Simulation summary

optB88-vdW run on TlCdInI2Br4 (C2, #5) finished: energy of mixing ΔE_mix (reference states: TlCdInBr6 and TlCdInI6, both in space group P312) = -1.425 meV per atom